First-principles data

rev-vdW-DF2//r2SCAN+rVV10 run on 4H-SiC(11-20) with 7.5 Cl per nm² adsorbed onto the initially bare surface, reaction HCl(g) → Cl(surface) + 1/2 H2(g), cell area 1.07 nm² (remark: r2SCAN+rVV10 missed its lab check on metals) finished: mean ΔE_rxn from zero up to this coverage = -1.21 eV
HSE06//r2SCAN+rVV10 run on initially bare β-Si3N4(10-10), after adsorbing 2.3 HBr per nm², reaction HBr(g) → HBr(surface, split or whole), 1.32 nm² cell (remark: not checked against measurements; a rebuilt layer, which a real surface needn't reach) finished: mean ΔE_rxn from zero up to this coverage = -4.20 eV, average reaction energy from 1.5 per nm² to this coverage = -4.29 eV